Computed values

With LAK on r2SCAN geometries, we obtain for AlN (P63mc) with Sn on 2.78% of the Al sites (1.3×10²¹ cm⁻³) (periodic array of neutral dopants, at the undoped r2SCAN lattice, no spin-orbit coupling) (remark: not checked against measurements) a calculated mean energy of the minority-spin Sn s level in the gap (above the valence band edge) of 4.99 eV, a calculated bottom of the minority-spin Sn s level in the gap (above the valence band edge) of 4.79 eV, a calculated top of the minority-spin Sn s level in the gap (above the valence band edge) of 5.10 eV, a filling of the minority-spin Sn s level in the gap of 0.0 % and a share on Sn of the minority-spin Sn s level in the gap of 32 %.